Computed values

formula & system & method & remark & result \\
\hline
the transition state of the gas-phase reaction HfCl4 + Si(NH2)3 → HfCl3 + SiCl(NH2)3 & doublet path; second reactant: a molecular model of a K centre, which is a threefold Si with an unpaired electron; surface modeled: silicon nitride & ωB97X-D3(BJ) & another of the model's groups binds in the highest saddle, which may lie too low & imaginary-mode wavenumber (magnitude) 70 cm-1; Hf–N bond length (additional bond between the reactants) 2.37 Å; Hf-N Mayer bond order (extra bond between the reactants) 0.38; Hf–Si bond length (additional bond between the reactants) 2.78 Å; Hf-Si Mayer bond order (extra bond between the reactants) 0.51; sum of Hirshfeld charges on the atoms of the first reactant -0.30 e \\
gas-phase transition state en route from MoO₂I₂ and HI to the addition product MoO(OH)I₃ & singlet path & ωB97X-D3(BJ) & - & imaginary-mode wavenumber (magnitude) 1181 cm-1; sum of Hirshfeld charges on the atoms of the first reactant 0.15 e \\
transition state of the gas-phase ligand exchange Pt(acac)2 + AlCl3 → Pt(acac)Cl + Al(acac)Cl2 & singlet path; acac: acetylacetonate & ωB97X-D3(BJ) & - & imaginary-mode wavenumber (magnitude) 185 cm-1; O–Al bond length (additional bond between the reactants) 1.98 Å; O-Al Mayer bond order (extra bond between the reactants) 0.46; sum of Hirshfeld charges on the atoms of the first reactant 0.50 e \\
transition state of the gas-phase ligand exchange Ir(Me-amd)(CO)2 + BH3 → IrH(CO)2 + BH2N(C(CH3)(NCH3))(CH3) & singlet path, step 1 of 2; Me-amd: N,N'-dimethylacetamidinate & ωB97X-D3(BJ) & - & imaginary-mode wavenumber (magnitude) 87 cm-1; sum of Hirshfeld charges on the atoms of the first reactant 0.34 e \\